Simulation summary

- half-Heusler ZrIrAs: r2SCAN Voigt–Reuss–Hill shear modulus 67.88 GPa, VRH Young's modulus 179.8 GPa, C11 246.7 GPa, C12 132.8 GPa, C44 76.34 GPa